Relaxed structures from a DFT study of Au on Pt's site at the 1/2⟨110⟩ 60° dislocation in Pt (Fm-3m)

They can include metastable forms and reference structures, such as a clean host or a free molecule. Learned potentials proposed many of the starting structures, and made any amorphous part.

The defect in the dipole's cell (AuPt629), relaxed in PBEsol with the first 423 atoms held:
630
Lattice="42.2779 0 -0.6929 1.1936 27.1104 0.6847 0 0 8.3149" pbc="T T T"
Pt 40.86 10.074 -0.264
Pt 42.398 12.442 -0.335
Pt 39.259 14.587 -0.259
Pt 14.929 1.365 -0.198
Pt 39.349 7.726 -0.17
Pt 36.134 9.88 -0.16
Pt 37.696 12.225 -0.211
Pt 41.211 3.319 -0.053
Pt 37.839 5.403 -0.083
Pt 34.557 14.402 -0.139
Pt 34.724 0.798 -0.013
Pt 39.685 1.034 0.012
Pt 36.293 3.096 -0.031
Pt 32.961 19.008 -0.016
Pt 28.44 18.987 0.079
Pt 30.981 21.285 0.077
Pt 6.497 8.136 0.16
Pt 23.827 19.183 0.162
Pt 19.104 19.406 0.208
Pt 25.807 21.382 0.175
Pt 20.867 21.591 0.25
Pt 27.601 23.53 0.167
Pt 3.283 10.302 0.276
Pt 32.673 23.462 0.268
Pt 22.611 23.738 0.27
Pt 1.832 7.935 0.397
Pt 3.902 3.552 0.641
Pt 0.425 5.613 0.55
Pt 34.325 25.638 0.584
Pt 2.385 1.282 0.67
Pt 5.384 5.79 0.67
Pt 7.409 1.505 0.841
Pt 36.349 21.351 0.757
Pt 37.831 23.591 0.782
Pt 42.799 23.824 0.782
Pt 39.347 25.862 0.753
Pt 41.306 21.53 0.872
Pt 39.896 19.208 1.022
Pt 40.049 12.33 1.115
Pt 41.607 14.702 1.062
Pt 38.444 16.842 1.143
Pt 12.444 1.446 1.191
Pt 9.064 3.68 1.159
Pt 41.734 7.829 1.162
Pt 38.498 9.97 1.181
Pt 35.341 12.139 1.224
Pt 36.91 14.479 1.191
Pt 14.135 3.605 1.255
Pt 40.266 5.507 1.277
Pt 10.762 5.854 1.346
Pt 36.963 7.631 1.253
Pt 13.284 8.148 1.343
Pt 33.757 16.672 1.294
Pt 35.228 19.006 1.259
Pt 37.2 0.908 1.405
Pt 42.171 1.156 1.377
Pt 38.747 3.204 1.353
Pt 8.763 8.133 1.436
Pt 30.706 18.963 1.42
Pt 2.049 26.11 1.411
Pt 7.009 26.345 1.436
Pt 10.299 10.499 1.458
Pt 11.866 12.784 1.473
Pt 13.451 15.044 1.499
Pt 8.742 15.061 1.545
Pt 15.062 17.283 1.539
Pt 10.327 17.362 1.539
Pt 26.149 19.072 1.509
Pt 7.154 19.589 1.536
Pt 28.346 21.308 1.51
Pt 3.893 21.74 1.505
Pt 8.726 21.892 1.52
Pt 30.121 23.47 1.534
Pt 5.439 24.047 1.453
Pt 5.625 10.413 1.583
Pt 7.17 12.741 1.56
Pt 4.032 14.919 1.631
Pt 5.595 17.263 1.58
Pt 21.477 19.298 1.577
Pt 2.381 19.417 1.591
Pt 16.719 19.502 1.596
Pt 11.931 19.631 1.558
Pt 33.658 21.317 1.557
Pt 23.322 21.483 1.603
Pt 13.566 21.857 1.617
Pt 25.098 23.625 1.606
Pt 10.327 24.161 1.561
Pt 4.186 8.041 1.68
Pt 0.937 10.184 1.742
Pt 2.468 12.557 1.679
Pt 0.869 17.07 1.684
Pt 18.426 21.693 1.653
Pt 20.14 23.853 1.695
Pt 15.229 24.049 1.711
Pt 11.971 26.372 1.709
Pt 16.908 26.219 1.792
Pt 2.878 5.714 1.933
Pt 1.406 3.435 2.005
Pt 35.275 23.471 2.022
Pt 4.893 1.414 2.082
Pt 36.84 25.73 2.113
Pt 41.839 25.987 2.124
Pt 6.46 3.672 2.175
Pt 40.326 23.708 2.189
Pt 42.273 19.314 2.337
Pt 38.853 21.428 2.261
Pt 42.398 12.442 2.437
Pt 40.791 16.959 2.449
Pt 9.943 1.492 2.474
Pt 40.859 10.074 2.507
Pt 39.259 14.587 2.513
Pt 37.541 19.102 2.509
Pt 14.929 1.365 2.573
Pt 8.079 5.824 2.644
Pt 39.349 7.726 2.602
Pt 36.134 9.88 2.612
Pt 37.696 12.225 2.561
Pt 34.557 14.402 2.632
Pt 36.102 16.73 2.608
Pt 36.293 3.096 2.741
Pt 41.211 3.319 2.719
Pt 11.615 3.668 2.662
Pt 37.839 5.403 2.688
Pt 13.394 5.828 2.683
Pt 34.724 0.798 2.759
Pt 39.685 1.034 2.783
Pt 11.017 8.177 2.773
Pt 12.629 10.482 2.798
Pt 14.214 12.732 2.826
Pt 32.961 19.008 2.756
Pt 30.98 21.285 2.848
Pt 2.986 23.939 2.84
Pt 4.534 26.236 2.789
Pt 6.497 8.136 2.932
Pt 7.97 10.47 2.898
Pt 9.519 12.784 2.899
Pt 15.803 14.967 2.87
Pt 11.096 15.078 2.904
Pt 17.423 17.193 2.923
Pt 7.96 17.331 2.938
Pt 12.695 17.344 2.923
Pt 28.44 18.987 2.851
Pt 23.827 19.183 2.934
Pt 4.767 19.512 2.939
Pt 9.541 19.634 2.925
Pt 25.807 21.382 2.947
Pt 1.466 21.637 2.916
Pt 6.312 21.83 2.886
Pt 11.142 21.902 2.95
Pt 27.601 23.53 2.939
Pt 7.883 24.131 2.87
Pt 9.486 26.403 2.935
Pt 3.283 10.302 3.048
Pt 4.817 12.664 3.001
Pt 6.387 15.004 2.968
Pt 3.231 17.173 3.01
Pt 19.104 19.406 2.98
Pt 14.325 19.58 2.967
Pt 20.867 21.591 3.021
Pt 15.994 21.783 3.035
Pt 32.672 23.462 3.04
Pt 22.611 23.738 3.042
Pt 12.779 24.121 3.044
Pt 1.679 14.814 3.077
Pt 17.681 23.958 3.103
Pt 1.832 7.935 3.169
Pt 14.443 26.308 3.173
Pt 0.425 5.613 3.322
Pt 2.385 1.282 3.441
Pt 3.902 3.552 3.412
Pt 5.385 5.79 3.442
Pt 34.325 25.638 3.356
Pt 36.348 21.351 3.529
Pt 39.347 25.862 3.524
Pt 7.409 1.505 3.613
Pt 41.306 21.53 3.643
Pt 37.831 23.591 3.554
Pt 42.799 23.824 3.553
Pt 41.607 14.702 3.833
Pt 39.896 19.208 3.794
Pt 9.064 3.68 3.931
Pt 41.734 7.829 3.933
Pt 40.049 12.33 3.886
Pt 38.444 16.842 3.915
Pt 12.444 1.446 3.963
Pt 14.135 3.605 4.027
Pt 40.266 5.507 4.048
Pt 36.963 7.631 4.025
Pt 38.498 9.97 3.953
Pt 35.341 12.139 3.996
Pt 36.91 14.479 3.962
Pt 35.228 19.006 4.031
Pt 42.171 1.156 4.149
Pt 38.747 3.204 4.125
Pt 10.763 5.854 4.118
Pt 13.284 8.148 4.114
Pt 33.757 16.672 4.065
Pt 37.2 0.908 4.177
Pt 8.763 8.133 4.208
Pt 10.299 10.499 4.23
Pt 11.866 12.784 4.245
Pt 30.706 18.963 4.192
Pt 5.439 24.047 4.225
Pt 2.049 26.11 4.182
Pt 7.009 26.345 4.208
Pt 7.17 12.741 4.331
Pt 13.451 15.044 4.271
Pt 8.742 15.061 4.316
Pt 15.062 17.283 4.311
Pt 10.327 17.362 4.311
Pt 26.149 19.072 4.281
Pt 21.477 19.298 4.349
Pt 7.153 19.589 4.308
Pt 11.931 19.631 4.33
Pt 28.345 21.308 4.282
Pt 33.657 21.317 4.329
Pt 3.893 21.74 4.277
Pt 8.726 21.892 4.292
Pt 30.12 23.47 4.306
Pt 10.327 24.161 4.332
Pt 5.625 10.413 4.355
Pt 2.468 12.557 4.45
Pt 4.032 14.919 4.403
Pt 5.595 17.263 4.352
Pt 2.381 19.417 4.362
Pt 16.719 19.502 4.367
Pt 23.322 21.483 4.375
Pt 18.426 21.693 4.425
Pt 13.566 21.857 4.389
Pt 25.097 23.625 4.377
Pt 4.186 8.041 4.452
Pt 0.937 10.184 4.514
Pt 0.869 17.07 4.456
Pt 20.14 23.853 4.467
Pt 15.229 24.049 4.482
Pt 11.971 26.372 4.48
Pt 16.908 26.219 4.564
Pt 2.878 5.714 4.705
Pt 1.406 3.435 4.777
Pt 35.275 23.471 4.794
Pt 4.894 1.414 4.854
Pt 6.46 3.672 4.947
Pt 36.84 25.729 4.884
Pt 41.839 25.987 4.895
Pt 38.853 21.428 5.033
Pt 40.325 23.708 4.96
Pt 42.273 19.314 5.109
Pt 9.943 1.492 5.246
Pt 42.398 12.442 5.208
Pt 40.791 16.959 5.22
Pt 14.929 1.365 5.345
Pt 40.859 10.074 5.279
Pt 37.696 12.225 5.332
Pt 39.259 14.587 5.284
Pt 37.541 19.102 5.281
Pt 11.615 3.668 5.433
Pt 8.079 5.824 5.416
Pt 39.349 7.726 5.373
Pt 36.134 9.88 5.384
Pt 34.557 14.402 5.404
Pt 36.102 16.73 5.38
Pt 34.724 0.798 5.53
Pt 36.293 3.096 5.513
Pt 41.211 3.319 5.491
Pt 37.839 5.403 5.46
Pt 13.394 5.828 5.455
Pt 11.017 8.177 5.545
Pt 32.961 19.008 5.528
Pt 39.685 1.034 5.555
Pt 12.629 10.482 5.569
Pt 14.214 12.732 5.597
Pt 15.803 14.967 5.641
Pt 28.44 18.987 5.622
Pt 30.98 21.285 5.62
Pt 2.986 23.939 5.612
Pt 7.883 24.131 5.642
Pt 4.534 26.236 5.56
Pt 6.497 8.136 5.703
Pt 7.97 10.47 5.67
Pt 9.519 12.784 5.67
Pt 6.387 15.004 5.739
Pt 11.096 15.078 5.675
Pt 17.423 17.193 5.695
Pt 7.96 17.331 5.71
Pt 12.695 17.344 5.695
Pt 23.827 19.183 5.705
Pt 4.767 19.512 5.711
Pt 9.541 19.634 5.697
Pt 14.325 19.58 5.739
Pt 25.806 21.382 5.718
Pt 1.465 21.637 5.688
Pt 6.312 21.83 5.658
Pt 11.142 21.902 5.722
Pt 27.6 23.529 5.711
Pt 9.486 26.403 5.706
Pt 3.283 10.302 5.819
Pt 4.817 12.664 5.772
Pt 1.679 14.814 5.848
Pt 3.231 17.173 5.782
Pt 19.104 19.406 5.751
Pt 20.867 21.591 5.793
Pt 15.994 21.783 5.807
Pt 32.672 23.462 5.812
Pt 22.61 23.738 5.813
Pt 12.779 24.121 5.815
Pt 1.832 7.935 5.94
Pt 17.68 23.958 5.875
Pt 14.443 26.308 5.944
Pt 0.425 5.613 6.093
Pt 34.325 25.638 6.127
Pt 2.385 1.282 6.213
Pt 3.902 3.552 6.184
Pt 5.385 5.79 6.213
Pt 36.348 21.351 6.3
Pt 37.831 23.591 6.326
Pt 42.799 23.824 6.325
Pt 39.347 25.862 6.296
Pt 7.409 1.505 6.384
Pt 41.306 21.53 6.415
Pt 41.607 14.702 6.605
Pt 39.896 19.208 6.565
Pt 12.444 1.446 6.735
Pt 9.064 3.68 6.702
Pt 41.734 7.829 6.705
Pt 38.498 9.97 6.725
Pt 40.049 12.33 6.658
Pt 36.91 14.479 6.734
Pt 38.444 16.842 6.686
Pt 14.135 3.605 6.798
Pt 40.266 5.507 6.82
Pt 36.963 7.631 6.797
Pt 35.341 12.139 6.768
Pt 33.757 16.672 6.837
Pt 35.228 19.006 6.802
Pt 37.2 0.908 6.948
Pt 42.171 1.156 6.921
Pt 38.747 3.204 6.897
Pt 10.762 5.854 6.889
Pt 13.284 8.148 6.886
Pt 8.763 8.133 6.98
Pt 10.299 10.499 7.002
Pt 11.866 12.784 7.017
Pt 13.451 15.044 7.042
Pt 30.706 18.962 6.963
Pt 3.893 21.74 7.048
Pt 5.439 24.047 6.996
Pt 2.049 26.11 6.954
Pt 7.009 26.345 6.979
Pt 5.625 10.413 7.126
Pt 7.17 12.741 7.103
Pt 8.742 15.061 7.088
Pt 5.595 17.263 7.123
Pt 15.062 17.283 7.083
Pt 10.327 17.362 7.083
Pt 26.149 19.072 7.053
Pt 21.477 19.298 7.12
Pt 2.381 19.417 7.134
Pt 16.719 19.502 7.139
Pt 7.153 19.589 7.08
Pt 11.931 19.631 7.101
Pt 28.345 21.308 7.054
Pt 33.657 21.317 7.101
Pt 23.322 21.483 7.147
Pt 8.726 21.892 7.063
Pt 30.12 23.47 7.078
Pt 25.097 23.625 7.149
Pt 10.327 24.161 7.104
Pt 4.186 8.041 7.224
Pt 2.468 12.557 7.222
Pt 4.032 14.919 7.174
Pt 0.869 17.07 7.227
Pt 18.426 21.693 7.196
Pt 13.566 21.857 7.16
Pt 20.14 23.853 7.239
Pt 0.937 10.184 7.286
Pt 15.229 24.049 7.254
Pt 16.908 26.219 7.336
Pt 11.971 26.372 7.252
Pt 1.406 3.435 7.549
Pt 2.878 5.714 7.477
Pt 4.893 1.414 7.625
Pt 35.275 23.471 7.566
Pt 6.46 3.672 7.718
Pt 40.325 23.708 7.732
Pt 36.84 25.729 7.656
Pt 41.839 25.987 7.667
Pt 38.853 21.428 7.804
Pt 42.273 19.314 7.88
Pt 9.943 1.492 8.018
Pt 40.791 16.959 7.992
Pt 37.541 19.102 8.053
Pt 11.615 3.668 8.205
Pt 8.079 5.824 8.187
Pt 13.393 5.828 8.227
Pt 36.102 16.73 8.152
Pt 11.017 8.177 8.317
Pt 12.629 10.482 8.341
Pt 4.533 26.236 8.332
Pt 7.97 10.47 8.442
Pt 14.214 12.732 8.369
Pt 9.519 12.784 8.442
Pt 15.803 14.967 8.413
Pt 11.096 15.078 8.447
Pt 6.312 21.83 8.429
Pt 2.986 23.939 8.384
Pt 7.883 24.131 8.414
Pt 4.817 12.664 8.544
Pt 6.387 15.004 8.511
Pt 17.423 17.193 8.467
Pt 7.96 17.331 8.482
Pt 12.695 17.344 8.467
Pt 4.767 19.512 8.483
Pt 9.541 19.634 8.468
Pt 14.325 19.58 8.511
Pt 1.465 21.637 8.46
Pt 11.142 21.902 8.493
Pt 9.485 26.403 8.478
Pt 1.679 14.814 8.62
Pt 3.231 17.173 8.554
Pt 15.994 21.783 8.578
Pt 17.68 23.958 8.647
Pt 12.779 24.121 8.587
Pt 14.443 26.308 8.716
Pt 24.826 0.912 -0.374
Pt 29.764 0.764 -0.285
Pt 19.887 1.14 -0.296
Pt 26.511 3.074 -0.297
Pt 28.17 5.277 -0.198
Pt 23.311 5.444 -0.232
Pt 25.012 7.632 -0.18
Pt 31.407 2.978 -0.138
Pt 33.007 5.249 -0.097
Pt 29.813 7.506 -0.14
Pt 34.578 7.553 -0.115
Pt 26.665 9.848 -0.114
Pt 31.405 9.779 -0.117
Pt 28.277 12.091 -0.076
Pt 32.986 12.081 -0.123
Pt 29.862 14.354 -0.052
Pt 23.574 12.285 -0.047
Pt 25.17 14.501 0.011
Pt 31.429 16.642 -0.038
Pt 20.49 14.741 0.062
Pt 26.769 16.728 0.053
Pt 22.111 16.963 0.12
Pt 29.291 25.689 0.231
Pt 24.325 25.874 0.276
Pt 19.375 26.111 0.374
Pt 27.293 0.823 1.021
Pt 22.359 1.02 1.042
Pt 17.407 1.258 1.141
Pt 28.954 3.015 1.15
Pt 24.053 3.172 1.085
Pt 19.121 3.393 1.147
Pt 25.745 5.335 1.146
Pt 30.591 5.237 1.244
Pt 20.863 5.54 1.168
Pt 15.928 5.751 1.245
Pt 27.423 7.554 1.218
Pt 22.606 7.727 1.204
Pt 32.249 0.738 1.261
Pt 33.849 3.011 1.324
Pt 35.42 5.312 1.308
Pt 32.194 7.507 1.27
Pt 17.895 7.948 1.26
Pt 29.036 9.795 1.271
Pt 33.77 9.812 1.255
Pt 24.301 9.959 1.264
Pt 19.615 10.168 1.301
Pt 30.633 12.062 1.29
Pt 25.926 12.172 1.324
Pt 32.209 14.357 1.293
Pt 14.958 10.408 1.368
Pt 21.236 12.392 1.361
Pt 16.558 12.637 1.411
Pt 27.514 14.407 1.367
Pt 22.828 14.617 1.425
Pt 29.098 16.657 1.395
Pt 18.149 14.861 1.467
Pt 24.441 16.839 1.476
Pt 19.772 17.084 1.526
Pt 26.805 25.768 1.619
Pt 31.793 25.647 1.722
Pt 21.848 25.992 1.713
Pt 24.826 0.913 2.398
Pt 29.764 0.765 2.486
Pt 19.883 1.137 2.475
Pt 26.505 3.082 2.48
Pt 21.584 3.27 2.493
Pt 23.293 5.426 2.535
Pt 31.405 2.979 2.633
Pt 16.636 3.507 2.586
Pt 28.164 5.281 2.575
Pt 18.411 5.649 2.587
Pt 29.803 7.509 2.636
Au 25.011 7.631 2.597
Pt 20.247 7.834 2.615
Pt 32.987 12.082 2.648
Pt 33.007 5.249 2.674
Pt 34.579 7.553 2.657
Pt 15.574 8.061 2.683
Pt 31.404 9.779 2.654
Pt 26.676 9.868 2.657
Pt 21.957 10.046 2.667
Pt 17.285 10.295 2.716
Pt 28.284 12.105 2.696
Pt 23.578 12.274 2.728
Pt 29.863 14.358 2.72
Pt 31.428 16.642 2.734
Pt 18.898 12.517 2.77
Pt 25.17 14.498 2.783
Pt 20.489 14.74 2.833
Pt 26.769 16.728 2.825
Pt 22.11 16.963 2.891
Pt 29.292 25.689 3.003
Pt 24.325 25.873 3.048
Pt 19.375 26.112 3.146
Pt 27.293 0.823 3.79
Pt 22.358 1.019 3.815
Pt 17.408 1.258 3.914
Pt 28.955 3.015 3.92
Pt 24.052 3.172 3.858
Pt 19.122 3.393 3.92
Pt 25.746 5.333 3.935
Pt 20.865 5.541 3.941
Pt 32.248 0.738 4.032
Pt 30.591 5.237 4.015
Pt 15.928 5.751 4.017
Pt 32.194 7.507 4.039
Pt 27.423 7.556 4.006
Pt 22.608 7.729 3.994
Pt 17.895 7.949 4.029
Pt 29.037 9.795 4.043
Pt 33.77 9.812 4.026
Pt 33.85 3.011 4.095
Pt 35.42 5.312 4.08
Pt 24.301 9.956 4.051
Pt 19.615 10.169 4.073
Pt 14.958 10.407 4.14
Pt 30.634 12.063 4.062
Pt 25.925 12.17 4.098
Pt 21.236 12.393 4.132
Pt 27.514 14.406 4.141
Pt 32.21 14.358 4.065
Pt 16.558 12.637 4.182
Pt 22.829 14.616 4.194
Pt 18.149 14.862 4.238
Pt 29.098 16.656 4.167
Pt 24.441 16.839 4.248
Pt 19.772 17.084 4.298
Pt 26.805 25.768 4.39
Pt 31.792 25.647 4.494
Pt 21.847 25.992 4.485
Pt 24.826 0.911 5.17
Pt 19.887 1.14 5.247
Pt 29.764 0.764 5.257
Pt 26.512 3.072 5.256
Pt 21.597 3.281 5.266
Pt 28.17 5.278 5.348
Pt 23.311 5.444 5.306
Pt 31.408 2.978 5.404
Pt 16.638 3.508 5.357
Pt 33.008 5.249 5.445
Pt 18.41 5.649 5.359
Pt 29.813 7.507 5.412
Pt 25.012 7.633 5.375
Pt 34.578 7.553 5.429
Pt 20.239 7.836 5.392
Pt 26.665 9.849 5.425
Pt 31.405 9.78 5.426
Pt 21.953 10.052 5.44
Pt 32.986 12.082 5.42
Pt 15.574 8.061 5.455
Pt 17.284 10.295 5.488
Pt 28.277 12.091 5.468
Pt 23.575 12.282 5.503
Pt 18.897 12.519 5.541
Pt 29.862 14.354 5.492
Pt 31.429 16.642 5.506
Pt 25.17 14.499 5.555
Pt 20.489 14.742 5.604
Pt 26.769 16.727 5.596
Pt 22.111 16.963 5.663
Pt 29.292 25.689 5.775
Pt 24.324 25.874 5.82
Pt 19.375 26.111 5.918
Pt 27.294 0.822 6.562
Pt 22.36 1.022 6.586
Pt 24.058 3.176 6.629
Pt 17.41 1.259 6.685
Pt 28.959 3.014 6.693
Pt 19.127 3.394 6.691
Pt 25.742 5.349 6.699
Pt 20.868 5.544 6.712
Pt 32.249 0.738 6.804
Pt 30.594 5.233 6.786
Pt 15.926 5.75 6.788
Pt 32.196 7.507 6.812
Pt 27.409 7.554 6.769
Pt 22.623 7.729 6.756
Pt 17.894 7.949 6.801
Pt 29.035 9.791 6.815
Pt 33.771 9.812 6.798
Pt 24.304 9.943 6.815
Pt 19.613 10.173 6.845
Pt 30.631 12.061 6.833
Pt 32.209 14.357 6.837
Pt 33.85 3.011 6.867
Pt 35.42 5.312 6.851
Pt 14.958 10.408 6.912
Pt 25.924 12.166 6.869
Pt 21.233 12.395 6.904
Pt 27.514 14.402 6.911
Pt 29.098 16.654 6.938
Pt 16.558 12.638 6.954
Pt 22.828 14.62 6.967
Pt 18.149 14.862 7.01
Pt 24.442 16.841 7.019
Pt 19.772 17.084 7.07
Pt 26.805 25.768 7.162
Pt 31.792 25.647 7.266
Pt 21.848 25.993 7.257
Pt 21.597 3.281 8.037
Pt 16.637 3.507 8.128
Pt 18.409 5.648 8.13
Pt 20.238 7.834 8.154
Pt 15.575 8.061 8.226
Pt 21.953 10.052 8.209
Pt 17.284 10.295 8.26
Pt 18.897 12.518 8.314

The defect in the perfect supercell (AuPt242), relaxed in PBEsol with the first 39 atoms held:
243
Lattice="21.6026 0 1.3858 12.0015 20.3671 1.3858 0 0 8.3149" pbc="T T T"
Pt 7.201 6.789 1.386
Pt 8.801 9.052 1.386
Pt 8.001 4.526 2.772
Pt 9.601 6.789 2.772
Pt 6.401 9.052 2.772
Pt 11.201 9.052 2.772
Pt 25.603 9.052 2.772
Pt 17.602 11.315 2.772
Pt 22.403 11.315 2.772
Pt 19.202 13.578 2.772
Pt 20.803 15.841 2.772
Pt 7.201 6.789 4.157
Pt 8.801 9.052 4.157
Pt 20.002 11.315 4.157
Pt 21.603 13.578 4.157
Pt 8.001 4.526 5.543
Pt 9.601 6.789 5.543
Pt 6.401 9.052 5.543
Pt 11.201 9.052 5.543
Pt 25.603 9.052 5.543
Pt 17.602 11.315 5.543
Pt 22.403 11.315 5.543
Pt 19.202 13.578 5.543
Pt 20.803 15.841 5.543
Pt 7.201 6.789 6.929
Pt 8.801 9.052 6.929
Pt 20.002 11.315 6.929
Pt 21.603 13.578 6.929
Pt 8.001 4.526 8.315
Pt 9.601 6.789 8.315
Pt 6.401 9.052 8.315
Pt 11.201 9.052 8.315
Pt 25.603 9.052 8.315
Pt 17.602 11.315 8.315
Pt 22.403 11.315 8.315
Pt 19.202 13.578 8.315
Pt 20.803 15.841 8.315
Pt 20.002 11.315 9.701
Pt 21.603 13.578 9.701
Pt 0.018 -0.001 0.006
Pt 2.414 -0.001 1.389
Pt 7.202 0 1.385
Pt 11.998 0 1.383
Pt 16.784 0 1.392
Pt 4.003 2.265 1.385
Pt 8.802 2.264 1.385
Pt 13.601 2.263 1.384
Pt 18.396 2.28 1.391
Pt 5.601 4.527 1.386
Pt 10.401 4.527 1.385
Pt 15.202 4.527 1.384
Pt 12.001 6.789 1.385
Pt 16.801 6.793 1.384
Pt 13.601 9.052 1.385
Pt 10.401 11.314 1.385
Pt 15.202 11.315 1.386
Pt 12.002 13.574 1.384
Pt 13.602 15.841 1.385
Pt 0.003 -0.002 2.769
Pt 4.807 0 2.771
Pt 9.601 0 2.771
Pt 14.388 0 2.774
Pt 19.203 -0.001 2.775
Pt 1.6 2.261 2.77
Pt 6.403 2.264 2.771
Pt 11.2 2.264 2.77
Pt 15.999 2.265 2.771
Pt 20.8 2.26 2.767
Pt 3.199 4.526 2.771
Pt 12.801 4.527 2.77
Pt 17.598 4.538 2.774
Pt 22.402 4.524 2.771
Pt 4.8 6.789 2.771
Pt 14.401 6.79 2.77
Pt 19.203 6.792 2.771
Pt 24.003 6.789 2.771
Pt 16.002 9.053 2.772
Pt 20.803 9.052 2.772
Pt 8.001 11.315 2.771
Pt 12.802 11.314 2.772
Pt 27.203 11.314 2.772
Pt 9.601 13.575 2.771
Pt 14.403 13.577 2.771
Pt 24.003 13.577 2.772
Pt 28.803 13.576 2.771
Pt 11.206 15.829 2.775
Pt 16.003 15.841 2.77
Pt 25.602 15.84 2.771
Pt 30.403 15.838 2.771
Pt 12.804 18.102 2.772
Pt 17.604 18.104 2.77
Pt 22.402 18.103 2.771
Pt 27.201 18.102 2.77
Pt 32.01 18.087 2.779
Pt 2.414 0 4.152
Pt 7.201 0 4.156
Pt 11.995 0 4.156
Pt 16.799 0.002 4.155
Pt 4.003 2.265 4.157
Pt 8.802 2.263 4.157
Pt 13.598 2.266 4.156
Pt 18.4 2.265 4.154
Pt 5.601 4.527 4.157
Pt 10.401 4.526 4.157
Pt 15.198 4.528 4.156
Pt 20 4.526 4.156
Pt 12.001 6.789 4.157
Pt 16.8 6.795 4.156
Pt 21.603 6.788 4.157
Pt 13.601 9.052 4.157
Pt 18.403 9.054 4.157
Pt 23.203 9.052 4.157
Pt 10.4 11.313 4.157
Pt 15.202 11.315 4.157
Pt 24.803 11.315 4.157
Pt 12.003 13.573 4.157
Pt 16.802 13.578 4.157
Pt 26.403 13.578 4.157
Pt 13.605 15.839 4.157
Pt 18.402 15.841 4.157
Pt 23.203 15.84 4.157
Pt 28.005 15.843 4.156
Pt 15.206 18.102 4.156
Pt 20.002 18.104 4.157
Pt 24.801 18.102 4.156
Pt 29.606 18.107 4.153
Pt 0.018 0 5.532
Pt 4.804 0 5.544
Pt 9.6 0 5.542
Pt 14.388 0.001 5.537
Pt 19.202 0.001 5.535
Pt 1.603 2.265 5.541
Pt 6.402 2.264 5.543
Pt 11.2 2.263 5.543
Pt 15.999 2.265 5.54
Pt 20.8 2.26 5.544
Pt 3.202 4.527 5.542
Pt 12.801 4.527 5.543
Pt 17.597 4.539 5.537
Pt 22.402 4.525 5.542
Pt 4.802 6.79 5.543
Pt 14.4 6.79 5.543
Pt 19.203 6.792 5.542
Pt 24.003 6.789 5.543
Pt 16.002 9.053 5.542
Pt 20.803 9.053 5.543
Pt 8 11.315 5.543
Pt 12.802 11.314 5.542
Pt 27.203 11.315 5.543
Pt 9.6 13.575 5.542
Pt 14.403 13.577 5.543
Pt 24.003 13.578 5.543
Pt 28.803 13.579 5.542
Pt 11.206 15.829 5.538
Pt 16.003 15.841 5.543
Pt 25.605 15.841 5.542
Pt 30.406 15.841 5.542
Pt 12.804 18.102 5.541
Pt 17.603 18.103 5.543
Pt 22.401 18.103 5.542
Pt 27.203 18.106 5.542
Pt 32.006 18.102 5.542
Pt 2.404 0.001 6.928
Pt 7.202 0 6.928
Pt 11.998 -0.001 6.929
Pt 16.784 0.001 6.919
Pt 4.002 2.264 6.928
Pt 8.801 2.263 6.928
Pt 13.601 2.263 6.928
Pt 18.396 2.281 6.918
Pt 5.601 4.527 6.929
Pt 10.401 4.527 6.929
Pt 15.202 4.527 6.928
Pt 20.003 4.529 6.927
Pt 12.001 6.789 6.929
Pt 16.801 6.793 6.929
Pt 21.603 6.791 6.928
Pt 13.601 9.052 6.928
Pt 18.402 9.053 6.929
Pt 23.203 9.053 6.929
Pt 10.401 11.314 6.929
Pt 15.202 11.315 6.928
Pt 24.803 11.315 6.929
Pt 12.002 13.574 6.929
Pt 16.802 13.578 6.929
Pt 26.403 13.578 6.928
Pt 13.601 15.84 6.928
Pt 18.402 15.84 6.929
Pt 23.203 15.841 6.928
Pt 28.005 15.843 6.928
Pt 15.202 18.105 6.928
Pt 20.002 18.103 6.929
Pt 24.801 18.103 6.928
Pt 29.606 18.107 6.93
Pt 4.804 0.001 8.313
Pt 9.6 0 8.314
Pt 14.398 -0.001 8.313
Au 19.202 0 8.312
Pt 1.603 2.264 8.314
Pt 6.402 2.264 8.314
Pt 11.201 2.264 8.314
Pt 16.005 2.261 8.313
Pt 20.814 2.279 8.313
Pt 3.202 4.527 8.315
Pt 12.803 4.526 8.314
Pt 17.602 4.53 8.313
Pt 22.411 4.537 8.314
Pt 4.802 6.79 8.315
Pt 14.401 6.789 8.314
Pt 19.203 6.79 8.314
Pt 24.005 6.792 8.315
Pt 16.001 9.053 8.314
Pt 20.803 9.053 8.315
Pt 8.001 11.314 8.314
Pt 12.803 11.314 8.314
Pt 27.203 11.314 8.314
Pt 9.601 13.577 8.314
Pt 14.403 13.578 8.314
Pt 24.002 13.577 8.314
Pt 28.803 13.576 8.313
Pt 11.202 15.837 8.314
Pt 16.001 15.842 8.314
Pt 25.601 15.84 8.313
Pt 30.403 15.838 8.313
Pt 12.799 18.106 8.313
Pt 17.603 18.103 8.314
Pt 22.402 18.104 8.314
Pt 27.201 18.103 8.313
Pt 32.01 18.087 8.305
Pt 20.003 4.529 9.7
Pt 21.603 6.791 9.701
Pt 18.402 9.053 9.7
Pt 23.203 9.053 9.701
Pt 24.804 11.316 9.7
Pt 16.802 13.578 9.7
Pt 26.401 13.575 9.7
Pt 18.402 15.841 9.7
Pt 23.202 15.84 9.7
Pt 27.996 15.83 9.7
Pt 15.202 18.105 9.699
Pt 20.003 18.104 9.7
Pt 24.802 18.103 9.699
Pt 29.593 18.089 9.699
